compound	case	functional	remark	result
bare monoclinic HfO2(001)	ordered monolayer of the phosphonic acid C6H2F5O3P (R-PO(OH)2 → RPO3H* + H*, R = pentafluorophenyl, H* on a surface anion), 1.9 molecules per nm², 1 per cell	r²SCAN+rVV10 on rev-vdW-DF2 geometries	this kind of calculation missed its lab check; such changes were mostly too negative; the surface may rebuild to a lower form; protons moved, so the layer isn't quite the equation's product; includes a rearrangement of the surface; the reference surface relaxed to a lower form	change in work function on coating (the step in the vacuum level, with no band bending) -1.23 eV
adsorbate-free Ag(111) surface	ordered monolayer of the alkyne C10H18 (R-C≡CH → RCC* + ½ H2, R = octyl), 5.56 molecules per nm², 2 per cell	optB88-vdW on rev-vdW-DF2 geometries	this kind of calculation missed its lab check; such changes were mostly too negative; noisy by about 0.05 eV	change in work function on coating -1.71 eV